| Compound | Symmetry | Method | Result |
|---|---|---|---|
| Bi<sub>2</sub>InSe<sub>4</sub>Cl | C2/m | r²SCAN+rVV10 | stiffness matrix element C<sub>44</sub> 21.2 GPa; stiffness matrix element C<sub>55</sub> 14.2 GPa; stiffness matrix element C<sub>66</sub> 35.0 GPa; stiffness matrix element C<sub>15</sub> 12.3 GPa; stiffness matrix element C<sub>25</sub> 8.2 GPa; stiffness matrix element C<sub>35</sub> 20.3 GPa |
| Rb<sub>3</sub>KCr<sub>2</sub>Cl<sub>9</sub> | P-3m1 | r²SCAN+U+rVV10 | volume magnetization μ<sub>0M</sub> 0.20 T |
| CaZrCu2 | P4/mmm | DFT-r2SCAN | average spin moment per Zr atom including induced moments 0.43 μ_B |
| La<sub>5</sub>Ge<sub>3</sub>Se | P6<sub>3</sub>/mcm | DFT-r2SCAN | Bader partial charge averaged over La sites 1.39 e; Bader partial charge averaged over Ge sites -1.88 e; Bader partial charge averaged over Se sites -1.32 e |
| NaYCoWO<sub>6</sub> | P2<sub>1</sub> | r²SCAN+U | highest spin moment in any atom-centred sphere 2.61 μ_B; E(best non-AM order) − E(best AM order) -2.8 meV per magnetic atom |
| NiZrSe<sub>2</sub> | P2/m | DFT-r2SCAN | bulk modulus B<sub>0</sub> 87 GPa |
| Y2Ag5F12 | C2/m | DFT-r2SCAN | total magnetic moment per atom 0.00 Bohr magnetons per atom |
| Tl<sub>2</sub>MnZr<sub>2</sub>Te<sub>6</sub> | C2/m | r²SCAN+rVV10 | mean atomic volume 32.5 Å3/atom |
| YNi<sub>3</sub>Co<sub>4</sub>O<sub>12</sub> | Im-3 | r²SCAN+U | mean atoms-in-molecules (AIM) basin volume for Y 11.3 Å^3; mean atoms-in-molecules (AIM) basin volume for Ni 8.3 Å^3; mean atoms-in-molecules (AIM) basin volume for Co 6.9 Å^3; mean atoms-in-molecules (AIM) basin volume for O 9.7 Å^3 |
| Fe<sub>2</sub>Ni<sub>21</sub>B<sub>6</sub> | Fm-3m | DFT-r2SCAN | volume magnetization μ<sub>0M</sub> 0.47 T; degree of spin polarisation at the Fermi energy -33 % |
| CoAuS2 | P63/mmc | r²SCAN shifted to the HSE06 gap | n(0) 3.29; high-frequency relative permittivity 10.8; refractive index at 589 nm 3.85; optical anisotropy Δn in the long-wavelength limit 0.126; 589 nm birefringence 0.249; direct-transition absorption onset at α = 1 × 10⁴ cm⁻¹ 2.36 eV |
| Cs<sub>2</sub>AuF<sub>6</sub> | C2/m | DFT-r2SCAN | Bader partial charge averaged over Cs sites 0.94 e; Bader partial charge averaged over Au sites 1.86 e; Bader partial charge averaged over F sites -0.62 e |
| NaBH<sub>4</sub> (sodium tetrahydroborate) | P4<sub>2</sub>/nmc | DFT-r2SCAN | average electron effective mass 0.56 m₀ |
| Hf<sub>2</sub>Ti<sub>4</sub>In<sub>2</sub>N | I4/mmm | DFT-r2SCAN | total magnetic moment per atom 0.00 Bohr magnetons per atom |
| Rb<sub>3</sub>MgGe<sub>2</sub>Br<sub>9</sub> | P-3m1 | DFT-HSE06 | computed E<sub>g</sub> 2.51 eV |
| Ba<sub>2</sub>SrWO<sub>6</sub> | I4/m | r²SCAN shifted to the HSE06 gap | refractive index at 589 nm (E ⊥ c) 2.07; n<sub>c</sub>(589 nm) 2.09 |
| Rh3Sb | I4/mmm | DFT-r2SCAN | shortest Rh–Rh bond length 2.75 Å; Rh–Sb nearest-neighbor distance 2.75 Å |
| Ca2ZrF8 | I-42m | DFT-r2SCAN | V<sub>zz</sub>(Ca) 2.24 ×10²¹ V/m²; η<sub>Q</sub>(Ca) 0.29; Ca quadrupolar coupling magnitude 2.21 MHz; highest Ca NQR frequency 0.469 MHz; V<sub>zz</sub>(Zr) 8.88 ×10²¹ V/m²; η<sub>Q</sub>(Zr) 0.00 |
| Na2BeTiS4 | I-4 | r²SCAN + SOC | spin splitting ΔE<sub>VB</sub> 2 meV; linear spin-splitting coefficient for holes 0.05 eV Å; CB spin splitting 0.00 meV |
| Sc<sub>3</sub>SbTe<sub>2</sub> | C2/c | r²SCAN+rVV10 | abs. cross section per particle volume (small sphere in water, 400–700 nm) 13 μm²/μm³; abs. cross section per particle volume (small sphere in water, 700–1350 nm) 16 μm²/μm³ |
| Na<sub>4</sub>Bi<sub>3</sub>MnSe<sub>8</sub> | R-3m | r²SCAN+rVV10 | mean atoms-in-molecules (AIM) basin volume for Na 9.7 Å^3; mean atoms-in-molecules (AIM) basin volume for Bi 23.0 Å^3; mean atoms-in-molecules (AIM) basin volume for Mn 12.4 Å^3; mean atoms-in-molecules (AIM) basin volume for Se 35.4 Å^3 |
| MgNb<sub>2</sub>Co<sub>3</sub>Bi<sub>3</sub> | Cc | DFT-HSE06 | computed E<sub>g</sub> 1.35 eV |
| Na2HgPuO6 | Pnnm | DFT-r2SCAN | magnitude of the spin contribution to the plutonium magnetic moment in the presence of SOC 0.97 μ_B; total spin mag. moment incl. SO coupling 1.69 μB per formula unit |
| DyNiSn | P-62m | DFT-r2SCAN | Ni–Sn nearest-neighbor distance 2.69 Å; Dy–Ni nearest-neighbor distance 2.93 Å |